We ran r2SCAN on tetragonal CsMn₄AsS₃ [I4mm, #107] and found that its E_f is -0.95 eV per atom.
When cubic MgNiGa₂ [Fm3̄m, #225] is calculated with r2SCAN, the E_f is -0.09 eV per atom.